According to PBEsol, Pt(111) biaxially stretched by 1.5% has a mean d-band energy of surface-layer Pt relative to the Fermi energy of -2.26 eV.